Simulation summary

Calculations on a (001)-oriented surface of K2MgH4 (I4/mmm) (20.1 Å thick film) with r2SCAN yield an E_surf of 0.1 J m⁻².

Calculations on CaY2Cu (P4/mmm) with r2SCAN yield a V/N of 29 A^3/atom.

Calculations on a (100)-oriented surface of Cs2GeCl5Br (I4mm) (14.7 Å thick film) with LDA yield a theoretical E_gap of 1.9 eV.

Calculations on Hg(Cd) in wurtzite-stannite Cu2CdSiSe4 (on 1 of 4 sublattice sites) with r2SCAN0 yield a theoretical largest energy gap near the Fermi level of 2.278 eV and a theoretical energy gap between occupied and unoccupied states of 2.278 eV.

With r2SCAN, we obtain for stannite-type Cu2CdSnS4 a lattice parameter along the a axis of 5.586 angstrom and a cell parameter along the c axis of 10.87 angstrom. In experiments on it, a = 5.586, c = 10.834 Å (stannite, 300 K).

Calculations on a (010)-oriented surface of ZrPtGe (Pnma) (4.0 Å thick film) with PBEsol yield a theoretical E_gap of 0.0 eV.

Calculations on a (100)-oriented surface of InAl2As3 (Pmn21) (12.3 Å thick film) with HSE06 yield a mean distance to the closest neighbouring atom of 2.473 angstrom, a distance between the top and bottom atomic planes of the slab of 11.12 angstrom and a smallest interatomic separation of 2.420 angstrom.

Calculations on a (11-20)-oriented surface of YGa3Al2 (P-3m1) (9.0 Å thick film) with HSE06 yield a theoretical E_gap of 0.0 eV.

With HSEsol, we obtain for a (11-20)-oriented surface of hexagonal TaSi2 (5.6 Å thick film) a theoretical E_gap of 0.0 eV. When bulk TaSi2 (P6222) is measured, the band gap is 0 eV (a metal, no gap).

With PBEsol, we obtain for YPdAuAg (I-4m2) a near-Fermi-level density of states (DOS, window half-width ≈ 0.4 eV) of 0.390 states/eV per atom.

With HSE06, we obtain for the (11-20) surface of AuCu3Sn2Bi2 (P3m1) (8.6 Å film) a theoretical E_gap of 0.0 eV.

With rev-vdW-DF2, we obtain for Ge4Zn2O4BrCl3 (P1) (remark: doubtful) a mh* (harmonic average over directions) of 1.349 m0.

With PBEsol+DMFT, we obtain for L12 TiPt3 (Pm-3m) a largest long-lived d-shell local moment in the paramagnetic state of 0.119 Bohr magnetons and a highest instantaneous on-site magnetic moment of the d electrons of 1.555 Bohr magnetons.

Calculations on Zn(Si)⁰ (5-fold site) in CaZn4Si3 (P4/mmm) (supercell size: 32 atoms) with r2SCAN yield an average outward breathing displacement of the defect's nearest neighbours of -0.039 angstrom and a largest displacement of a host atom of 0.057 angstrom.

Calculations on the (010) surface of K2HgCl4 (C2/m) (10.4 Å film) with HSE06 yield a mean distance to the closest neighbouring atom of 2.745 angstrom, a distance between the top and bottom atomic planes of the slab of 9.371 angstrom and a smallest interatomic separation of 2.342 angstrom.

Calculations on V(Y)⁰ (8-fold site) in Mg3Y2 (P4/mmm) (40-atom supercell, Y-rich conditions) with r2SCAN yield an energy of formation of 1.9 eV.